Simulation summary

[the study of a defect in DD-RSH-CAM (with r2SCAN's lattice and size correction)] trigonal Ge₃N₄ [P31c], Al substituting for Ge (Al_Ge): donor level below the CBM (DD-RSH-CAM) = 3.89 eV, defect acceptor level above the VBM (DD-RSH-CAM) = 1.36 eV, depth of the deepest CTL from the closest band edge (DD-RSH-CAM functional) = 1.36 eV
[the study of a defect in DD-RSH-CAM (on r2SCAN+rVV10's structures)] tetragonal ordered AlSb₀.₅As₀.₅ [P-4m2], Be at an interstitial site (Beᵢ): donor level below the CBM (DD-RSH-CAM) = 0.22 eV, depth of the deepest CTL from the closest band edge (DD-RSH-CAM functional) = 0.28 eV